Calculated properties

- low-cristobalite SiO₂(101) with 4.9 single silanol groups per square nanometre, reaction O-SiMe3* + HfCl4 → O-HfCl3* + SiMe3Cl (inhibitor's displacement; following O-H* + SiMe3(NMe2) → O-SiMe3* + HNMe2; the grafted Si is bonded to one O of the surface), in-plane supercell area 1.63 nm²: rev-vdW-DF2//r2SCAN+rVV10 (remark: not checked against measurements) precursor-state adsorption energy before reaction (negative = bound) -0.88 eV, ΔE_rxn from the separated reactants to the separated products -0.15 eV, reaction energy ΔE, separated reactants → separated products, at the most favorable site found -0.23 eV, ΔE_rxn from the separated reactants to the adsorbed products, prior to desorption -0.47 eV, energy needed to release the adsorbed product into the gas phase 0.32 eV
- amorphous InGaZnO₄ quenched at 3 K/ps, O atom (neighbours Ga at 1.83 Å (which has 4 O), In at 2.15 Å (3 O), In at 2.21 Å (6 O); 3.85 Å from the defect) at an O vacancy holding one H (charge -1; as H on metal; the missing O was bonded to 1 Ga and 3 Zn; nearest metals Zn at 2.0 Å, Ga at 2.0 Å, In at 2.1 Å, Zn at 2.8 Å and Ga at 2.9 Å): HSE06 ΔSCF on r2SCAN geometries (remark: not checked against measurements; a learned potential made the glass; metals trap two of the electrons, and in HSE06 such forms are almost never as stable as charge +1; without the cell's charged background, about 0.2 eV higher per unit of positive charge) O 1s core-level binding energy shift relative to the O average in the defect-free film -0.51 eV